Calculated properties

Crystal	Symmetry	System	Theory	Result
rhombohedral digadolinium carbide (Gd2C)	R-3m	under uniaxial strain of -3% in the [0001] direction, other dimensions fixed	PBEsol+SOC	theoretical electronic band gap 0.00 eV
Ba3Mg2Cu2As4	P-3m1	-	DFT-HSE06	mean atomic volume 26.0 Å³/atom